HSE06-D3(BJ)//r2SCAN+rVV10 gives the reaction N-H* + SiH2(NEt2)2 → N-SiH2(NEt2)* + HNEt2 (first ligand exchange) on AlN(10-10) passivated with one NH2 group per top-layer Al and one H atom per top-layer N (lateral cell size 0.93 nm²) a calculated E_LUMO − E_HOMO of the thin slab before the step (surface states counted) of 4.89 eV, a vacuum-aligned highest occupied eigenvalue of the initial slab of -5.95 eV, a slab LUMO energy relative to vacuum before the reaction step of -1.06 eV, a calculated E_gap (thin slab, incl. surface states, after reaction, any gas product removed) of 4.63 eV, a highest occupied level of the slab relative to the vacuum level after the reaction and removal of any gaseous product of -5.68 eV and a slab LUMO energy relative to vacuum after the reaction step (any gaseous product removed) of -1.05 eV.
TASK gives indium on the hafnium site near the interface of a-HfO2 on a-InGa3Zn2O8 (1.8 Å from interface 1 in a-HfO2, coordinated by 6 O) (remark: one site in one model; one charge is only metastable; the same calculation in HSE06 missed its lab check) a (0/-1) charge transition level above the a-InGa3Zn2O8 VBM of 0.19 eV.
r2SCAN meta-GGA predicts that a Zn atom (bonded to 4 O; 3.74 Å from the defect) at an O vacancy (charge +2; the missing O was bonded to 1 In, 1 Ga and 1 Zn; nearest metals Ga at 2.2 Å, In at 2.5 Å, Zn at 2.6 Å, In at 3.1 Å and Ga at 3.5 Å) in a-In–Ga–Zn–O with cation ratio In:Ga:Zn = 3:2:1 (remark: such values missed their lab check; a learned potential made the glass) has a ⁶⁷Zn quadrupole coupling constant (C_Q) of -25.0 MHz and a η (EFG) of 0.55.
r2SCAN meta-GGA predicts that a free-standing (10-10) nanofilm (thickness 1.78 nm) of Ti (titanium) (space group P6_3/mmc) (14 atomic layers thick, Ti termination on both sides, each cut 0.85 Å above the adjacent plane, at 300 K, current ∥ [1-210], atomic-sphere projection) (remark: magnetic here, unlike the bulk, perhaps spuriously; functionals differ widely on its moments; the density wasn't fully converged; its bands differ slightly from the self-consistent ones) has a relative contribution of atomic layer 7 from the top to the ballistic conductance of 6.6 %, a relative contribution of atomic layer 8 from the top to the ballistic conductance of 6.6 %, a relative contribution of atomic layer 9 from the top to the ballistic conductance of 6.2 %, a relative contribution of atomic layer 10 from the top to the ballistic conductance of 6.3 %, a relative contribution of atomic layer 11 from the top to the ballistic conductance of 5.8 % and a relative contribution of atomic layer 12 from the top to the ballistic conductance of 5.8 %.
rev-vdW-DF2//r2SCAN+rVV10 predicts that WCl5 on the clean bixbyite Y2O3(111) surface (coverage 0.52 × 10¹⁴ cm⁻², molecular state) (remark: not checked against measurements) has an E_ad (negative values indicate attraction to the surface) of -3.92 eV.
r2SCAN ΔSCF on r2SCAN+rVV10 geometries gives an O atom (bonded to H and C, and to Ga of the surface) of intact adsorbed MeOH on clean GaN(10-10) (1.01 nm⁻² coverage) (remark: its lab check passed, but had no case like this; at best metastable, as a reacted form is lower) an O 1s BE (vs. E_vac of the adsorbate-free surface, one-point calibration to experiment) of 539.48 eV.
DFT (PBEsol) predicts that random substitution of aluminum by zirconium in CuAl2 (copper dialuminide) (space group I4/mcm) (2.9 defects per 100 lattice sites, i.e. 4% of the Al sublattice) (remark: many defects may have changed form on relaxing) has a density of states at the Fermi level of 0.34 states/(eV atom).
ωB97M-V//PBE0-D3(BJ) predicts that the gas-phase reaction RhH(PF3)4 → RhH(PF3)3 + PF3 (remark: not checked against measurements) has a Gibbs free energy of reaction at 500 K and 1 bar of 25 kJ mol⁻¹ and a Gibbs free energy of reaction at 700 K and 1 bar of -16 kJ mol⁻¹.
r2SCAN+rVV10 on r2SCAN geometries predicts that interstitial Pd in amorphous Si3N4 (-1 charge state, Fermi level at the middle of the gap, averaged over supercells using the most stable site in each) (remark: not checked against measurements; a learned potential made the glass; the guest binds to a flaw of the glass in some cells; charge or spin leaves the guest in some cells; the glass settled further in some cells) has a dissolution energy relative to bulk Pd of 1.58 eV and an incorporation energy relative to an isolated Pd atom of -2.86 eV.
B3LYP-D4/C-PCM gives TS1 for hydrolysis of the Si-N bond by water in the silicon nitride cluster SiF3-NHSi(OH)3, aqueous (3 further explicit waters, in pure water, associative path; at this point: Si-O forms) a Si(central)–N(leaving) bond length of 1.666 Å, an imaginary frequency (absolute value) of 40 cm-1, a forming Si–O bond distance of 3.236 Å and an angle of the bond being formed to the leaving-group bond of 66 deg.
PBEsol ΔSCF on r2SCAN+rVV10 geometries predicts that a Cl atom (bonded to W; Cl-W 2.29 Å) of intact adsorbed WCl5 on Mo(110)-(2×1) with 0.5 ML of O in threefold hollow sites (0.89 nm⁻² coverage) (remark: not checked against measurements; partly dissociated, with a bond stretched by over 18%; at best metastable, as a reacted form is lower) has a BE(Cl 2p3/2) + Φ(adsorbate-free surface) − BE(Cl 2p3/2, Cl bonded to H in HCl gas) of -4.18 eV.
r2SCAN meta-GGA gives Si-site Al next to a C interstitial in 4H-silicon carbide (4H polytype, charge +3, Cs symmetry, local vibrational mode: the 4th highest of 7 found about its light atoms, mostly of atoms other than the defect's C and Al, in a phonon gap) (remark: its lab check passed, but had no case like this; further local modes may be missing) a harmonic wavenumber of 711 cm-1.
HISS gives V_O near an interface of Hf0.5Zr0.5O2/SiO2/Si(001) (1.1 Å into the amorphous Hf0.5Zr0.5O2 from interface 2, the first interface of SiO2 with Hf0.5Zr0.5O2, at a site bonded to 1 Hf + 2 Zr, Fermi level at the VBM of Si, against O2 molecules) (remark: one site in one model; not converged with the cell's size; a lower structure may be missing; not checked against measurements) a formation energy, charge state +2 of 4.78 eV.
r2SCAN+rVV10 predicts that the band of the symmetric Si-B stretch of BH2 bonded to two Si (one mode per cell) at the reacting site after the step B2H6(g) → BH3* + BH3(g) (at the two atoms of one dimer (bare Si and bare Si)) on Si(001)-(2×1) surface terminated with hydrogen except at the reaction site (A_cell = 2.4 nm²) (remark: the product may have lower forms) has an average length of the stretching bonds of 2.059 Å and a k_∥ (Cartesian, interatomic, along the bond) of 7.5 eV/Å².
r2SCAN on HSE06 geometries predicts that interstitial Ir in monoclinic HfO2 (space group P21/c) (charge 0, spin 1/2, about C1 symmetry, nucleus: Ir with 4 O at 2.07 to 2.47 Å and 4 Hf at 2.51 to 2.83 Å, part of the defect and with the most spin) (remark: transition-metal guests' couplings missed their lab check; this charge is never the stable one; the orbital term is left out, and may be large; the isotropic part lacks core polarization; in a test radical the isotropic part was over 25% off the all-electron value) has an anisotropic ¹⁹³Ir hyperfine constant b (A∥ = a + 2b) of -12.8 MHz.
ωB97M(2) with measured sublimation enthalpies gives the reaction Pt(CH3)3Cp(g) + 8 (CH3)2NNH2(g) → Pt(s) + 8 CH3NCH2(g) + 8 HCN(g) + 15 H2(g) (remark: the same calculation in ωB97M-V missed its lab check) a Δ_rH(298 K) of 9.42 eV.